Simulation summary

formula	space group	case	theory	result
NiAs-type SnCu	P63/mmc	at 2 GPa	r2SCAN	product of resistivity and electron mean free path in the ab plane 8.531 10⁻¹⁶ Ω m²; ρλ figure of merit for c-axis transport 10.19 10⁻¹⁶ Ω m²
TaGaN2	P3m1	on the lattice of TaAlN2	PBEsol	product of resistivity and electron mean free path in the ab plane 14.64 10⁻¹⁶ Ω m²; ρλ figure of merit for c-axis transport 10.38 10⁻¹⁶ Ω m²
α-diplatinum silicide	-	+1% biaxial strain in the (001) plane, other dimensions held	PBEsol	product of resistivity and electron mean free path in the ab plane 16.99 10⁻¹⁶ Ω m²; ρλ figure of merit for c-axis transport 6.188 10⁻¹⁶ Ω m²; energy relative to the unstrained structure 5.168 meV atom⁻¹; mean in-plane stress σ_∥ (positive = tensile) 5.218 GPa
α-elemental magnesium	-	at 6 GPa	PBEsol	product of resistivity and electron mean free path in the ab plane 9.839 10⁻¹⁶ Ω m²; ρλ figure of merit for c-axis transport 9.049 10⁻¹⁶ Ω m²